Calculated properties

Compound; Space group; Functional; Remark; ΔH_mix relative to Zn2SiF8 (C2/m) and Cd2SiF8 (C2/m) [meV/atom]
monoclinic ZnCdSiF8; Cm, no. 8; LDA; doubtful: it includes the strain energy of another functional's geometry; 8.810